MS2 predicts that an atomically thin sheet of PtS2Se2Zr (uniaxial strain of +3% parallel to the shortest primitive vector) has a hole conductivity effective mass (directional harmonic mean) of 0.560 m_e, a total energy per atom referenced to zero strain of 7.655 meV per atom and an in-plane uniaxial stress (+ tensile, − compressive) of 2.317 N/m.
rev-vdW-DF2 predicts that orthorhombic GeSe2Sn (Cmc2_1) (remark: doubtful: the gap is so narrow that the bands may be inverted) has a hole conductivity effective mass (directional harmonic mean) of 0.295 m_e.
SCAN predicts that orthorhombic HfO8PbSi2 (Imm2) (at p = 5 GPa) has a hole conductivity effective mass (directional harmonic mean) of 1.658 m_e.
PBEsol gives orthorhombic Pb4S2SeTe (Pmm2) (remark: doubtful: the gap is so narrow that the bands may be inverted) a hole conductivity effective mass (directional harmonic mean) of 0.319 m_e.
LDA gives orthorhombic AlN3Y2 (Immm) a hole conductivity effective mass (directional harmonic mean) of 0.423 m_e.
LDA gives MgZnTe2 (P-4m2) a hole conductivity effective mass (directional harmonic mean) of 0.257 m_e.
PBEsol predicts that orthorhombic dicesium trisulfide (Cmc2_1) has a hole conductivity effective mass (directional harmonic mean) of 3.161 m_e, a modulus of rigidity (Hill average) of 6.53 GPa, an E_VRH of 16.81 GPa, a Poisson's ratio (Voigt–Reuss–Hill average) of 0.286 and a polycrystalline P-wave velocity of 2.452 km/s.
LDA predicts that monoclinic Al4GaN6Sc (Cm) (remark: doubtful) has a hole conductivity effective mass (directional harmonic mean) of 0.860 m_e.
WC predicts that hexagonal N3VZn3 (P6_3/mmc) has a hole conductivity effective mass (directional harmonic mean) of 0.165 m_e.
LDA gives Cs2InBiF6 (Fm-3m) a hole conductivity effective mass (directional harmonic mean) of 0.251 m_e.
PBEsol predicts that tetragonal lead titanate (under uniaxial strain of -1.6% in the [110] direction) has a hole conductivity effective mass (directional harmonic mean) of 0.477 m_e, a total energy per atom referenced to zero strain of 1.081 meV per atom and an axial stress under uniaxial loading (tensile positive) of -2.013 GPa.
PBE predicts that trigonal Ge2S5Sc2 (P-3m1) has a hole conductivity effective mass (directional harmonic mean) of 0.532 m_e.